First-principles data

Q: What does DFT (r2SCAN) give for BiGaTeO6 (space group P312) (remark: signs depend on the cell's orientation)?
A: The optical-phonon contribution to the Pockels tensor element r22 is 1.46 pm/V and the optical-phonon contribution to the Pockels tensor element r41 is -0.76 pm/V.

Q: What does r²SCAN+U give for Ba2FeGe2O7 (space group P-421m)?
A: The average self-force constant of Ba is 92 N/m, the average self-force constant of Fe is 171 N/m, the average self-force constant of Ge is 585 N/m and the average self-force constant of O is 222 N/m.